| Formula | Theory | Remark | Result |
|---|---|---|---|
| orthorhombic HfSi₂(010) on hexagonal WC(101̄0) | r2SCAN+rVV10 | - | work of separation 4.02 J/m2; shortest interatomic distance across the interface 1.86 angstrom; contact potential difference (CPD) -1.32 eV |
| P63mc MgTe(10-10) on R-3c Al2O3(01-12) | r2SCAN+rVV10 | - | work of separation 0.675 J/m2; shortest interatomic distance across the interface 2.02 angstrom; interface dipole Δ 1.29 eV |
| R-3m Sr2NBr(0001) on P63/mmc InSe(0001) | r2SCAN+rVV10 | - | work of separation 0.164 J/m2; shortest interatomic distance across the interface 3.72 angstrom; interface dipole Δ -0.180 eV |
| cubic YB₁₂(110) on orthorhombic Cu₃Sn(100), fit 2 | r2SCAN+rVV10 | - | work of separation 2.58 J/m2; shortest interatomic distance across the interface 2.11 angstrom; contact potential difference (CPD) 0.796 eV |
| tetragonal ZrO₂(001) on cubic MgO(100) | r2SCAN+rVV10 | - | work of separation 0.917 J/m2; shortest interatomic distance across the interface 2.01 angstrom; interface dipole Δ 1.05 eV |
| Cmcm InPO4(010) on R-3m MgCN2(01-12) | r2SCAN+rVV10 | - | work of separation 1.22 J/m2; shortest interatomic distance across the interface 1.99 angstrom; interface dipole Δ 1.22 eV |
| Pm-3n V3Ge(100) on Pmmn Ag3Sn(001) | r2SCAN+rVV10 | - | work of separation 2.52 J/m2; shortest interatomic distance across the interface 2.62 angstrom; contact potential difference (CPD) -0.746 eV |
| cubic SrTiO₃(110) on tetragonal InGaP₂(100) [zincblende (110)] | r2SCAN+rVV10 | - | work of separation 1.24 J/m2; shortest interatomic distance across the interface 1.97 angstrom; interface dipole Δ -1.87 eV |
| cubic PdCu₃(100) on orthorhombic SrH₂(100) | r2SCAN+rVV10 | this method failed a lab check: work of separation | work of separation 1.89 J/m2 |
| monoclinic ZrS₃(001) on cubic GaAs(110) | r2SCAN+rVV10 | - | work of separation 0.264 J/m2; shortest interatomic distance across the interface 3.38 angstrom; interface dipole Δ 0.0376 eV |
| rhombohedral LiCoO₂(101̄4) on tetragonal ZnIn₂Te₄(100) | r2SCAN+rVV10 | - | work of separation 0.277 J/m2; shortest interatomic distance across the interface 2.73 angstrom; interface dipole Δ 0.146 eV |
| hexagonal Ti₂AlC(0001) on hexagonal Ti₂AlN(0001) | r2SCAN+rVV10 | - | work of separation 4.90 J/m2; shortest interatomic distance across the interface 2.81 angstrom; contact potential difference (CPD) -0.664 eV |
| hexagonal Ti(0001) on cubic Ca₃BiN(110) | r2SCAN+rVV10 | this method failed a lab check: work of separation | work of separation 1.43 J/m2 |
| rhombohedral Sb₂Te₃(0001) on hexagonal WSe₂(0001) | r2SCAN+rVV10 | - | work of separation 0.270 J/m2; shortest interatomic distance across the interface 3.60 angstrom; interface dipole Δ 0.0104 eV |
| cubic Ca(111) on 4H SiC(101̄0) | r2SCAN+rVV10 | this method failed a lab check: work of separation | work of separation 2.76 J/m2 |
| orthorhombic YF₃(010) on orthorhombic SiB₃(010) | r2SCAN+rVV10 | - | work of separation 0.503 J/m2; shortest interatomic distance across the interface 1.91 angstrom; interface dipole Δ -0.813 eV |